| compound | symmetry | case | functional | Q_Bader(Er), q = 0 [e] |
|---|---|---|---|---|
| rhombohedral lanthanum aluminium oxide | #167 | Er_{Al} | r²SCAN | 2.07 |